Computed values

* CoPtSi4 (space group #123): SevenNet-l3i5 (machine-learned potential) shear modulus (VRH average) 35.45 GPa, Young's modulus (Voigt–Reuss–Hill average) 99.21 GPa, elastic stiffness coefficient c11 226.0 GPa, elastic stiffness coefficient c12 111.7 GPa, elastic stiffness coefficient c13 151.5 GPa, elastic stiffness coefficient c33 198.5 GPa
* Te (space group #152): DFT-LDA shear modulus (VRH average) 25.14 GPa, Young's modulus (Voigt–Reuss–Hill average) 62.33 GPa, elastic stiffness coefficient c11 59.73 GPa, elastic stiffness coefficient c12 15.10 GPa, elastic stiffness coefficient c13 35.80 GPa, elastic stiffness coefficient c33 89.36 GPa; vs experiment: shear modulus = 16 GPa (trigonal), Young's modulus = 40 GPa (hexagonal), C11 = 32.8 GPa (trigonal, adiabatic), C12 = 9 GPa (single crystal, 293 K, ultrasonic), C13 = 25 GPa (trigonal, single crystal), C33 = 70 GPa (trigonal, single crystal)
* Fe2PtCo (space group I4/mmm): PET-OMat-S (machine-learned potential) shear modulus (VRH average) 126.8 GPa, Young's modulus (Voigt–Reuss–Hill average) 296.9 GPa, elastic stiffness coefficient c11 231.2 GPa, elastic stiffness coefficient c12 113.0 GPa, elastic stiffness coefficient c13 107.5 GPa, elastic stiffness coefficient c33 234.8 GPa
* In2Al2As3Bi (space group #6): DFT (PBEsol) shear modulus (VRH average) 27.83 GPa, Young's modulus (Voigt–Reuss–Hill average) 71.47 GPa, ν_VRH 0.284, longitudinal acoustic velocity (polycrystalline average) 4.130 km/s, transverse elastic wave velocity in the polycrystal 2.269 km/s, Debye temperature ΘD from the average sound velocity 249.3 K
* AlIn2P3 (space group #119): GFN1-xTB (tight binding) shear modulus (VRH average) 27.84 GPa, Young's modulus (Voigt–Reuss–Hill average) 73.76 GPa, elastic stiffness coefficient c11 114.6 GPa, elastic stiffness coefficient c12 41.04 GPa, elastic stiffness coefficient c13 58.02 GPa, elastic stiffness coefficient c33 88.55 GPa
* Ti3GeO8 (space group #10): DFT (PBE) shear modulus (VRH average) 112.2 GPa, Young's modulus (Voigt–Reuss–Hill average) 284.9 GPa, ν_VRH 0.270, longitudinal acoustic velocity (polycrystalline average) 8.832 km/s, transverse elastic wave velocity in the polycrystal 4.959 km/s
* GaIn3Se3S (space group #156): SevenNet-0+D3(BJ) (machine-learned potential) shear modulus (VRH average) 14.22 GPa, Young's modulus (Voigt–Reuss–Hill average) 37.40 GPa, elastic stiffness coefficient c11 71.54 GPa, elastic stiffness coefficient c12 32.54 GPa, elastic stiffness coefficient c13 15.07 GPa, elastic stiffness coefficient c33 47.55 GPa
* Sc4AlN5 (space group #166): PET-OMAD-S (machine-learned potential) shear modulus (VRH average) 154.5 GPa, Young's modulus (Voigt–Reuss–Hill average) 371.6 GPa, elastic stiffness coefficient c11 427.8 GPa, elastic stiffness coefficient c12 104.5 GPa, elastic stiffness coefficient c13 93.50 GPa, elastic stiffness coefficient c33 437.4 GPa